DFT results

At the r²SCAN, from the optical spectrum level, SrRh2B2 (space group Fddd) shows a plasma frequency ω_p of the free electrons of 2.37 eV.

At the r²SCAN, from the optical spectrum level, SrIn2 (space group P63/mmc) shows a plasma frequency ω_p of the free electrons of 1.64 eV.

At the r²SCAN, from the optical spectrum level, Sr3Cd2 (space group P4/mbm) shows a plasma frequency ω_p of the free electrons of 3.18 eV.

At the r²SCAN+rVV10, from the optical spectrum level, BaMgGeH (space group P4/nmm) shows a plasma frequency ω_p of the free electrons of 3.12 eV.

At the r²SCAN, from the optical spectrum level, Hf2BTe MAX phase shows a plasma frequency ω_p of the free electrons of 4.17 eV.

According to r²SCAN+rVV10, from the optical spectrum, Ca4In2N (space group I41/amd) has a plasma frequency ω_p of the free electrons of 2.60 eV.

At the r²SCAN+rVV10, from the optical spectrum level, LiAcSb2Se (space group Cm) (wavelength: 1064, thickness: 10) shows a plasma frequency ω_p of the free electrons of 3.40 eV.

At the r²SCAN, from the optical spectrum level, Mg2Cd (space group I4/mmm) shows a plasma frequency ω_p of the free electrons of 8.37 eV.

At the r²SCAN+rVV10, from the optical spectrum level, LuThSb2Te2 (space group P4mm) shows a plasma frequency ω_p of the free electrons of 4.47 eV.

At the r²SCAN, from the optical spectrum level, AgIr2S4 (space group P2/m) shows a plasma frequency ω_p of the free electrons of 2.02 eV.

According to r²SCAN, from the optical spectrum, YNiP (space group P-6m2) has a plasma frequency ω_p of the free electrons of 4.15 eV.

According to r²SCAN+rVV10, from the optical spectrum, Hf2Zr2C3Cl2 (space group P-3m1) has a plasma frequency ω_p of the free electrons of 2.99 eV.

According to r²SCAN+rVV10, from the optical spectrum, YZnSi (space group P-6m2) has a plasma frequency ω_p of the free electrons of 4.51 eV.

According to r²SCAN, from the optical spectrum, ZrSiO (space group P4/nmm) has a plasma frequency ω_p of the free electrons of 4.37 eV.

According to r²SCAN, from the optical spectrum, SrMg3P (space group Pm-3m) has a plasma frequency ω_p of the free electrons of 3.66 eV.

According to r²SCAN+rVV10, from the optical spectrum, KTaTe3 (space group P63/mmc) has a plasma frequency ω_p of the free electrons of 1.58 eV.